Calculations on Sc2Rh4ZnIn (R-3m) with DFT-LDA (remark: doubtful: it includes the strain energy of another functional's geometry) yield an enthalpy of formation of -0.81 eV atom⁻¹.
With PET-OMat-S (machine-learned potential), we obtain for Ta2NiSi2 (P4/mbm) a minimum optical phonon frequency ω$_{min}$ at the Γ point (imaginary modes negative) of 46.75 1/cm.
Calculations on orthorhombic scandium manganese germanide ScMnGe (Pnma, no. 62) with PBEsol+DMFT (remark: not the ground state) yield a max. long-lived d moment (PM state) of 3.192 μ_B and a largest instantaneous d-shell moment m$_{inst}$ of 3.428 μ_B.
Calculations on trigonal platinum germanide Pt$_2$Ge$_3$ (P$\bar{3}$m1, no. 164) with DFT (PBEsol) yield a minimum optical phonon frequency ω$_{min}$ at the Γ point (imaginary modes negative) of 25.39 1/cm.
Calculations on rhombohedral barium aluminum hafnium oxide BaAl$_2$HfO$_6$ (R$\bar{3}$, no. 148) with TASK yield a median optical transition energy of 13.03 eV.
Calculations on monoclinic Cd$_5$BeS$_3$Te$_3$ (Cm, no. 8) ((001) biaxial strain, ε = -2.4%) with r2SCAN meta-GGA yield a cell parameter a of 15.70 Å, a b-axis length of 4.198 Å, a c of 10.21 Å, a theoretical density of 5.355 g/cm3, a mean nearest-neighbour distance of 2.480 Å and a d$_{min}$(S–first shell) of 2.110 Å.
Calculations on tetragonal intermetallic Mg$_2$ZrAg (I4/mmm, no. 139) with DFT (PBEsol) yield a mean density of states in a window of roughly ±0.2 eV centred on E$_F$ of 0.467 states/eV per atom.
Calculations on cubic intermetallic CrIr$_3$ (Pm$\bar{3}$m, no. 221) (uniaxially strained by -0.75% along [111]) with DFT (PBEsol) yield a magnetic moment of 0.28 μB/atom.